Calculated properties

According to PBEsol ΔSCF on r2SCAN+rVV10 geometries, an N atom (bonded to 2 H and C, and to Si of the surface; donating an H bond to O) of intact adsorbed (3-aminopropyl)triethoxysilane on SiO₂ (amorphous, dried, strained and exposed Si, free OH: 1.4/nm²) (surface coverage 0.69 nm⁻²) (remark: not checked against measurements; one small patch, and a learned potential made the glass; the surface is metastable, as it has a lower form) has a core-level N 1s binding-energy shift (relative to N bonded to 2 H and C in gaseous APTES) of 2.30 eV. At the HSE06 ΔSCF on r2SCAN+rVV10 geometries level, an N atom (bonded to 2 C and Si, and to La of the surface) of intact adsorbed SiMe3(NMe2) on adsorbate-free hexagonal La₂O₃(0001) (surface coverage 0.83 nm⁻²) (remark: not checked against measurements; a little less sure, as it converged slowly) shows a core-level N 1s binding-energy shift (relative to N bonded to 2 C and Si in gaseous SiMe3(NMe2)) of -0.13 eV. At the RPBE ΔSCF on r2SCAN+rVV10 geometries level, an N atom (in C16H41HfN4, which has no bond to the surface; bonded to H, 2 C and Hf) of reacted Hf(NEt2)4 (turned into C16H41HfN4 (with H from the slab, with no bond to the surface)) on Ru(0001) fully covered with fcc-site H (surface coverage 0.63 nm⁻²) (remark: not checked against measurements; other products may be lower; the hole is probably overscreened in this small cell) shows a core-level N 1s binding-energy shift (relative to N bonded to 2 C and Hf in gaseous Hf(NEt2)4, after adding the adsorbate-free surface's work function) of 3.18 eV. At the PBEsol ΔSCF on r2SCAN+rVV10 geometries level, an N atom (bonded to 2 C and Ta, and to Al of the surface; N-C 1.49 Å, N-Ta 2.22 Å, N-surface Al 1.99 Å) of intact adsorbed Ta(NMe2)5 on clean α-Al₂O₃(0001) (surface coverage 0.73 nm⁻²) (remark: not checked against measurements; partly dissociated, with a bond stretched by over 18%; at best metastable, as a reacted form is lower) shows a core-level N 1s binding-energy shift (relative to N bonded to 2 C and Ta in gaseous Ta(NMe2)5, a mean over 5 such atoms) of 1.36 eV. At the HSE06 ΔSCF level, an N atom (bonded to 3 Si at 1.66 to 1.73 Å; 2.3 Å from the defect's centre; 3.9 Å into the amorphous Si3N4 from the interface at the N face (000-1) of GaN) at an N vacancy (charge -1; 4.0 Å into the amorphous Si3N4 from the interface at the N face (000-1) of GaN) in a stack of GaN/Si₃N₄ heterostructure formed on the polar surfaces of GaN (remark: atoms' shifts narrowly missed their lab check; one small model of the interface; a bond of the stack has broken) shows a core-level N 1s binding-energy shift (relative to the same atom without the defect) of -0.56 eV. At the PBEsol ΔSCF on r2SCAN+rVV10 geometries level, an N atom (in C6H18HfN3; bonded to 2 C and Hf; one of 3 alike) of the adsorbed product of the step C-H* + Hf(NMe2)4 → C-Hf(NMe2)3* + HNMe2 on diamond(111) slab whose top C atoms each bear a single H (surface coverage 1.14 nm⁻²) (remark: not checked against measurements; the product may have lower forms) shows a core-level N 1s binding-energy shift (relative to N bonded to 2 C and Hf in gaseous Hf(NMe2)4) of -0.44 eV. According to PBEsol ΔSCF on r2SCAN geometries, an N atom (bonded to 6 Ti at 2.08 to 2.23 Å; 3.0 Å from the defect's centre; 2.1 Å into the electrode from the electrode's other outer plane) at O on N's site (4.2 Å into the electrode from the electrode's outer plane) in a stack of monoclinic HfO2(010) between TiN(001) electrodes (remark: atoms' shifts narrowly missed their lab check; one small model of the interface; the stack has a lower, rebuilt form) has a core-level N 1s binding-energy shift (relative to the same atom without the defect) of 0.09 eV, an initial-state part of the N 1s shift (relative to the same atom without the defect) of 0.06 eV and a final-state (screening) part of the N 1s shift (relative to the same atom without the defect) of 0.03 eV. At the PBEsol ΔSCF on r2SCAN+rVV10 geometries level, an N atom (in C9H17HfN2O3; bonded to 2 C and Hf, and to Hf of the surface; one of 2 alike) of the adsorbed product of the step O-Hf(C5H5)(NMe2)2* + O3 → O-Hf(C5H5)(NMe2)(NMeCH2-OOOH)* (earlier: HfCp(NMe2)3 binds at O-H and loses NMe2 as HNMe2) on (-111)-oriented monoclinic HfO₂ after surface hydroxylation (2.3 × 10¹⁴ terminal and 2.3 × 10¹⁴ bridging OH groups/cm²) (surface coverage 0.76 nm⁻²) (remark: not checked against measurements; the product may have lower forms) shows a core-level N 1s binding-energy shift (relative to N bonded to 2 C and Hf in gaseous HfCp(NMe2)3, a mean over 3 such atoms) of 0.25 eV. According to r2SCAN ΔSCF on r2SCAN+rVV10 geometries, an N atom (in H8NSi3; bonded to 3 Si) of the adsorbed product of the step N-H* + SiH3(NSi2H6) → N-SiH2(NSi2H6)* + H2 on β-Si₃N₄(0001) termination carrying 6.0 NH₂ + 6.0 NH per nm² (surface coverage 0.67 nm⁻²) (remark: not checked against measurements; the product may have lower forms) has a core-level N 1s binding-energy shift (relative to N bonded to 3 Si in gaseous SiH3(NSi2H6)) of -1.61 eV, an initial-state part of the N 1s shift (relative to N bonded to 3 Si in gaseous SiH3(NSi2H6)) of -0.62 eV and a final-state (screening) part of the N 1s shift (relative to N bonded to 3 Si in gaseous SiH3(NSi2H6)) of -0.99 eV. At the PBEsol ΔSCF on r2SCAN+rVV10 geometries level, an N atom (bonded to 2 H and N, and to Zr of the surface; donating an H bond to O) of intact adsorbed N2H4 on pristine (-111) facet of m-ZrO₂ (surface coverage 0.75 nm⁻²) (remark: not checked against measurements) shows a core-level N 1s binding-energy shift (relative to N bonded to 2 H and N in gaseous N2H4) of 0.25 eV. At the PBEsol ΔSCF on r2SCAN+rVV10 geometries level, an N atom (bonded to 2 C and Zr; N-C 1.45 Å, N-Zr 2.06 Å) of intact adsorbed Zr(NEtMe)4 on adsorbate-free Cu (111) facet (surface coverage 0.67 nm⁻²) (remark: not checked against measurements) shows a core-level N 1s binding-energy shift (relative to N bonded to 2 C and Zr in gaseous Zr(NEtMe)4, after adding the adsorbate-free surface's work function) of 0.07 eV. At the HSE06 ΔSCF on r2SCAN+rVV10 geometries level, an N atom (bonded to 2 C and Ti; one of 2 alike) of intact adsorbed Ti(NMe2)4 on clean (100) surface of germanium with p(2×2) ordering of buckled dimers (surface coverage 0.78 nm⁻²) (remark: not checked against measurements; less sure, as electrons probably drifted into a level that the hole pulls down) shows a core-level N 1s binding-energy shift (relative to N bonded to 2 C and Ti in gaseous Ti(NMe2)4) of 0.09 eV. At the CCSD(T) with a fixed core hole on r2SCAN+rVV10 geometries level, an N atom (bonded to H, C and N) of gaseous 1,2,4-triazole (molecule in vacuo) shows a core-level N 1s binding-energy shift (relative to N bonded to 3 H in gaseous NH3) of 2.13 eV. At the r2SCAN ΔSCF on HSE06 geometries level, an N atom (bonded to 4 Ga at 1.93 to 1.97 Å; 3.2 Å from the defect's centre; 4.2 Å into the GaN from the interface at the Ga face (0001) of GaN) at an N vacancy (charge +1; 4.2 Å into the GaN from the interface at the Ga face (0001) of GaN) in a stack of fully strained Al₀.₂₅Ga₀.₇₅N epilayer on GaN(0001) (remark: atoms' shifts narrowly missed their lab check; one small model of the interface; the alloy is an ordered stand-in) shows a core-level N 1s binding-energy shift (relative to the mean line inside the GaN without the defect) of 0.40 eV. At the PBEsol ΔSCF on r2SCAN+rVV10 geometries level, an N atom (in C4H12N2Zr; bonded to 2 C and Zr, and to Ga of the surface) of the adsorbed product of the step O-H* + O-Zr(NMe2)3* → (O)2Zr(NMe2)2* + HNMe2 (earlier: Zr(NMe2)4 binds at O-H and loses NMe2 as HNMe2) on a-InGaZnO₄ with OH coverage of 6.9 nm⁻² (surface coverage 0.86 nm⁻²) (remark: not checked against measurements; one small patch, and a learned potential made the glass; the surface is metastable, as it has a lower form; the product may have lower forms) shows a core-level N 1s binding-energy shift (relative to N bonded to 2 C and Zr in gaseous Zr(NMe2)4) of 0.25 eV. At the HSE06 ΔSCF on r2SCAN+rVV10 geometries level, a surface N atom (bonded to 3 Al, and to Pt of the adsorbate; 0.1 Å above the adsorbate-free surface's top heavy atom; one of 2 alike) beside adsorbed Pt(MeCp)Me3 (with a ligand detached from its metal) on clean (10-10) surface of AlN (surface coverage 1.08 nm⁻²) (remark: its lab check passed, but had no case like this; partly dissociated, with a bond stretched by over 18%) shows a core-level N 1s binding-energy shift (relative to the substrate's own line) of -0.22 eV. According to HSE06 ΔSCF on r2SCAN+rVV10 geometries, an N atom (in C8H20N2OTa; bonded to 2 C and Ta) of the adsorbed product of the step O-Ta(NtBu)(NEt2)2* + H2O → O-Ta(NtBu)(NEt2)(OH)* + HNEt2 (earlier: Ta(NtBu)(NEt2)3 binds at O-H and loses NEt2 as HNEt2) on a-Ta₂O₅ with OH coverage of 4.7 nm⁻² (surface coverage 0.79 nm⁻²) (remark: not checked against measurements; one small patch, and a learned potential made the glass; the surface is metastable, as it has a lower form; the product may have lower forms) has a core-level N 1s binding-energy shift (relative to N bonded to 2 C and Ta in gaseous Ta(NtBu)(NEt2)3) of 0.14 eV. At the r2SCAN ΔSCF on r2SCAN+rVV10 geometries level, an N atom (bonded to 2 C and W, and to Si of the surface; one of 2 alike) of intact adsorbed W(NtBu)2(NMe2)2 on bare (010) surface of NiSi (space group Pnma, b < a and b < c) (surface coverage 0.44 nm⁻²) (remark: not checked against measurements; the thin slab distorts; the surface is metastable, as it has a lower form; partly dissociated, with a bond stretched by over 18%) shows a core-level N 1s binding-energy shift (relative to N bonded to 2 C and W in gaseous W(NtBu)2(NMe2)2, after adding the adsorbate-free surface's work function) of 0.57 eV, an initial-state part of the N 1s shift (relative to N bonded to 2 C and W in gaseous W(NtBu)2(NMe2)2, after adding the adsorbate-free surface's work function) of 2.42 eV and a final-state (screening) part of the N 1s shift (relative to N bonded to 2 C and W in gaseous W(NtBu)2(NMe2)2, after adding the adsorbate-free surface's work function) of -1.85 eV. At the LAK ΔSCF on r2SCAN geometries level, an N atom (bonded to 6 Ti at 2.06 to 2.19 Å; 2.0 Å from the defect's centre; 4.2 Å into the electrode from the electrode's other outer plane) at interstitial H (3.2 Å into the electrode from the electrode's outer plane) in a stack of amorphous SiO2 between TiN(001) electrodes with 1.7 more O per nm² (remark: atoms' shifts narrowly missed their lab check; one small model of the interface) shows a core-level N 1s binding-energy shift (relative to the same atom without the defect) of -0.20 eV. At the r2SCAN ΔSCF on HSE06 geometries level, an N atom (bonded to 4 Si at 1.79 to 1.93 Å; 4.4 Å from the defect's centre; 0.6 Å into the amorphous Si2N2O from the interface) at an N vacancy (charge +1; 3.2 Å into the amorphous Si2N2O from the interface) in a stack of Si2N2O on Si(001) (remark: atoms' shifts narrowly missed their lab check; one small model of the interface) shows a core-level N 1s binding-energy shift (relative to the same atom without the defect) of 1.72 eV. According to PBEsol ΔSCF on r2SCAN+rVV10 geometries, an N atom (in C8H21N2Si; bonded to H, C and Si, and to Mo of the surface; one of 2 alike) of reacted SiH2(NHtBu)2 (split into C8H21N2Si (on Mo) and H (on Mo)) on bare Mo(110) (coverage 0.65 per nm²) (remark: not checked against measurements; other products may be lower) has a core-level N 1s binding-energy shift (relative to N bonded to H, C and Si in gaseous SiH2(NHtBu)2, after adding the adsorbate-free surface's work function) of -0.23 eV. According to PBEsol ΔSCF on r2SCAN+rVV10 geometries, an N atom (in C4H12N2Sn; bonded to 2 C and Sn; one of 2 alike) of the adsorbed product of the step O-H* + O-Sn(NMe2)3* → (O)2Sn(NMe2)2* + HNMe2 (earlier: Sn(NMe2)4 binds at O-H and loses NMe2 as HNMe2) on (010) β-Ga₂O₃ hydroxylated to 5.8 bridging and 5.8 terminal OH/nm² (surface coverage 0.73 nm⁻²) (remark: not checked against measurements; the product may have lower forms) has a core-level N 1s binding-energy shift (relative to N bonded to 2 C and Sn in gaseous Sn(NMe2)4) of -1.05 eV. According to LAK ΔSCF on r2SCAN geometries, an N atom (bonded to 4 Ta at 2.03 to 2.38 Å and 1 La at 2.51 Å; bonded to the added La; in the electrode's outer plane) at La on Ta's site (0.8 Å outside the electrode's outer plane) in a stack of metal-insulator-metal stack (amorphous Al₂O₃, TaN(001) electrodes, O excess of 4.8 atoms/nm²) (remark: atoms' shifts narrowly missed their lab check; one small model of the interface; the stack has a lower, rebuilt form; includes a wider rearrangement of the stack; atoms move off their sites) has a core-level N 1s binding-energy shift (relative to the same atom without the defect) of -0.91 eV. According to PBEsol ΔSCF on r2SCAN geometries, the nitrogen-nitrogen pair (N_O–N_O) in zircon (ZrSiO₄) (charge 0, atom: N with 1 N at 1.52 Å, 1 Si at 1.74 Å and 2 Zr at 2.24 to 2.27 Å, part of the defect) (remark: such values missed their lab check) has a core-level N 1s binding-energy shift (relative to N on O's site at charge -1) of 2.72 eV.